Computed values

Within r²SCAN, an O atom (bonded to 1 In, 2 Ga and 1 Zn; 2.51 Å from the defect) at an O vacancy holding two H (charge 0; as two H on metals; the missing O was bonded to 2 In and 2 Zn; nearest metals Zn at 1.8 Å, Zn at 2.0 Å, In at 2.2 Å, Ga at 3.4 Å and Ga at 3.5 Å) in amorphous phase of InGaZnO4 (270 K/ps quench) (remark: such values missed their lab check; a learned potential made the glass; includes a lasting rearrangement of the glass) is found to have a ¹⁷O QCC (C_Q) of 2.33 MHz and an EFG asymmetry parameter η of 0.61.